Simulation summary

r2SCAN predicts that Bi10Mo3O24 (No. 5) has a vibrational Helmholtz energy A_vib at 50 K of 55 meV per atom, a vibrational Helmholtz energy A_vib at 100 K of 51 meV per atom, a vibrational Helmholtz energy A_vib at 200 K of 35 meV per atom, a vibrational Helmholtz energy A_vib at 298 K of 11 meV per atom, a vibrational Helmholtz energy A_vib at 600 K of -101 meV per atom and a vibrational Helmholtz energy A_vib at 1000 K of -306 meV per atom. r2SCAN gives potassium perrhenate (KReO4) (No. 88) a vibrational Helmholtz energy A_vib at 50 K of 66 meV per atom, a vibrational Helmholtz energy A_vib at 100 K of 62 meV per atom, a vibrational Helmholtz energy A_vib at 200 K of 46 meV per atom, a vibrational Helmholtz energy A_vib at 298 K of 22 meV per atom, a vibrational Helmholtz energy A_vib at 600 K of -87 meV per atom and a vibrational Helmholtz energy A_vib at 1000 K of -286 meV per atom. r2SCAN gives O14P2Pb3WZn3 (No. 150) a vibrational Helmholtz energy A_vib at 50 K of 69 meV per atom, a vibrational Helmholtz energy A_vib at 100 K of 66 meV per atom, a vibrational Helmholtz energy A_vib at 200 K of 52 meV per atom, a vibrational Helmholtz energy A_vib at 298 K of 30 meV per atom, a vibrational Helmholtz energy A_vib at 600 K of -71 meV per atom and a vibrational Helmholtz energy A_vib at 1000 K of -259 meV per atom. r2SCAN predicts that chalcopyrite AgGaSe2 (I-42d) has a vibrational Helmholtz energy A_vib at 50 K of 24 meV per atom, a vibrational Helmholtz energy A_vib at 100 K of 17 meV per atom, a vibrational Helmholtz energy A_vib at 200 K of -9 meV per atom, a vibrational Helmholtz energy A_vib at 298 K of -46 meV per atom, a vibrational Helmholtz energy A_vib at 600 K of -204 meV per atom and a vibrational Helmholtz energy A_vib at 1000 K of -473 meV per atom.